First-principles data

When an ordered monolayer of the amine C8H19N (R-NH2 → RNH2*, R = octyl) on pristine (110) facet of W (1-molecule cell, 4.72 molecules/nm²) is calculated with optB88-vdW on rev-vdW-DF2 geometries (remark: not checked against measurements; noisy by about 0.05 eV), the work function of the uncoated surface is 5.07 eV.